Computed values

- fluorinated monoclinic ZrO2(-111), with 18.0 F per nm², ligand transfer F* + SiCl3(CH3) → Cl* + SiFCl2(CH3), which hands Cl to a top Zr atom (originally bonded to 5 F and 3 O), 1.33 nm² cell: transition-state theory on HSE06-D3(BJ)//r2SCAN+rVV10 (remark: r2SCAN+rVV10 missed its lab check on barriers; a higher saddle may lie on the way; the starting site has a lower form; the surface is metastable, as it has a lower form) log10 of the pseudo-first-order rate constant in s⁻¹ per free site, from the gas at 1 Torr and 150 °C -3.6, log10 of the pseudo-first-order rate constant in s⁻¹ per free site, from the gas at 1 Torr and 250 °C -2.9, log10 of the pseudo-first-order rate constant in s⁻¹ per free site, from the gas at 1 Torr and 350 °C -2.3, log10 of the first-order rate constant in s⁻¹ for reaction of the adsorbed reactant at 150 °C 0.7, log10 of the first-order rate constant in s⁻¹ for reaction of the adsorbed reactant at 250 °C 2.8, log10 of the first-order rate constant in s⁻¹ for reaction of the adsorbed reactant at 350 °C 4.2
- beta-Ga2O3 (C2/m), Os on Ga's site, charge +2, spin 3/2, on the Ga site with 6 O at a mean 2.00 Å, about Cs symmetry, nucleus: Ga with 4 O at 1.81 to 1.90 Å, 3.41 Å from the atom with the most spin, mean of 2 alike: DFT-HSE06 (remark: the isotropic part lacks core polarization) smallest-magnitude principal value of the ⁶⁹Ga hyperfine tensor 10.4 MHz, ⁶⁹Ga principal hyperfine coupling constant (second largest in magnitude) 10.6 MHz, largest-magnitude principal value of the ⁶⁹Ga hyperfine tensor 15.2 MHz
- HfSiO4 (I41/amd), Zn on Hf's site, charge -1, spin 1/2, about Cs symmetry, nucleus: O with 1 Si at 1.61 Å and 2 Hf at 2.12 to 2.25 Å, 2.67 Å from the atom with the most spin, mean of 2 alike: DD-PBE0 on HSE06 geometries (remark: this charge is never the stable one) ¹⁷O A_iso -0.61 MHz, A_dip(¹⁷O) (A∥ = A_iso + 2A_dip) -3.94 MHz, ¹⁷O NQCC -2.55 MHz, spin-up minus spin-down electron count in the atom's Voronoi cell 0.020 electrons
- aqueous conversion of [Mg(NO3)(OH)(H2O)4] (octahedral, singlet, ligand bound by 1 O) to [Mg(NO3)(OH)(H2O)3] (octahedral, singlet, ligand bound by 2 O), balanced by liquid water; ligand, in any protonation state: nitrate: ωB97M-V/SMD//B3LYP-D4 with 12 explicit outer waters and a learned potential's vibrations (remark: not checked against measurements; unsure by about 10 kJ/mol) standard ΔG at 25 °C 11.0 kJ mol⁻¹